First-principles data

Q: What does HSE06 give for Ba₂MgMo₄P₈O₂₈ [P1, No. 1]?
A: The maximum absolute local magnetic moment on Mo (atomic-sphere integration) is 2.32 μ_B.

Q: What does r²SCAN give for V3CoNi4 [I4/mmm]?
A: The magnitude of the Ni quadrupole coupling constant is 6.62 MHz and the frequency of the uppermost Ni NQR line is 3.59 MHz.

Q: What does r²SCAN give for Ga₃Pd₅Ba₂ [Ibam, No. 72]?
A: The PDOS(E_F) of barium 5d orbitals per eV per atom of Ba is 0.37, the PDOS(E_F) of palladium 4d orbitals per eV per atom of Pd is 0.19, the PDOS(E_F) of gallium 4s orbitals per eV per atom of Ga is 0.056 and the PDOS(E_F) of gallium 4p orbitals per eV per atom of Ga is 0.47.

Q: What does HSE06 give for In₂Ni₈Se [P4/mmm, No. 123]?
A: The calculated band-gap energy is 0.00 eV.

Task: estimate the r²SCAN+U result for BaNpMoO6 [C2].
Answer: V_zz(Ba) -8.43 ×10²¹ V/m², asymmetry parameter of the electric field gradient at Ba 0.09, magnitude of the Ba quadrupole coupling constant 48.1 MHz, frequency of the uppermost Ba NQR line 24.1 MHz, V_zz(Mo) -9.14 ×10²¹ V/m² and asymmetry parameter of the electric field gradient at Mo 0.03

Task: estimate the HSE06 result for C₇H₅MgNO₅ [P2₁/c, No. 14].
Answer: calculated E_g (direct) 4.57 eV and calculated electronic band gap E_g with SOC included 4.57 eV

Q: What does r²SCAN give for Li2IrCuH6 [P-3m1]?
A: The iridium 5d occupation number per atom is 8.2, the band center ε_5d − E_VBM of occupied Ir states is -3.73 eV, the copper 3d occupation number per atom is 9.8, the band center ε_3d − E_VBM of occupied Cu states is -1.47 eV, the hydrogen 1s occupation number per atom is 1.3 and the band center ε_1s − E_VBM of occupied H states is -5.01 eV.

Q: What does r²SCAN give for Ta4GeSiC2 [P-6m2]?
A: The density of states at the Fermi energy is 0.29 per eV per atom.

Task: estimate the r²SCAN shifted to the HSE06 gap result for K3SmTb2O6 [C2/m].
Answer: refractive index n for 589 nm light polarised normal to (001) 1.79, refractive index along the a axis at 589 nm 1.87 and refractive index n along [010] at λ = 589 nm 1.87

Task: estimate the r²SCAN result for Zn₉Ag₂Ba₃ [Immm, No. 71].
Answer: shortest Zn–Zn distance 2.56 Å, Ag–Zn nearest-neighbor distance 2.60 Å and Ba–Zn nearest-neighbor distance 3.36 Å

Q: What does r²SCAN+rVV10 give for NH₄AsO₂ [P2₁/c, No. 14]?
A: The second-order elastic constant C46 is 6.8 GPa.

Task: estimate the r²SCAN result for Al₅Pt₆Mn [C2/m, No. 12].
Answer: density of states at the Fermi energy 0.27 per eV per atom

Task: estimate the r²SCAN+U result for SnSc₂FeO₆ [P1, No. 1].
Answer: shear modulus 68.3 GPa, Young's modulus E 182 GPa, Poisson's ratio ν 0.33, density 5.11 g/cc, bulk modulus (K) 176 GPa and universal anisotropy 0.13

Q: What does r²SCAN give for Sc4Ag3Au2 [P-3m1]?
A: The scandium 3d occupation number per atom is 1.9, the Sc 3d-band center vs. E_F (occupied states) is -2.02 eV, the silver 4d occupation number per atom is 9.8, the Ag 4d-band center vs. E_F (occupied states) is -5.11 eV, the gold 5d occupation number per atom is 9.6 and the Au 5d-band center vs. E_F (occupied states) is -5.35 eV.

Task: estimate the r²SCAN result for Pd₂NiSc₅ [Pbam, No. 55].
Answer: position of the reflectivity dip 410 nm and R at the reflectance dip 40 %

Task: estimate the r²SCAN result for AuAgY [Cmcm, No. 63].
Answer: resistivity–mean free path product along the worst axis 20.1 ×10⁻¹⁶ Ω m²